Simulation summary

- Mg3Ir2ZnSi2 in Cm: r²SCAN mean density of states in a window of roughly ±0.4 eV centred on E_F 0.215 states/eV per atom
- V3Co in Pm-3n, niobium atom occupying a cobalt lattice site (Nb_{Co}), 1/8 substitution: r²SCAN mean density of states in a window of roughly ±0.4 eV centred on E_F 0.929 states/eV per atom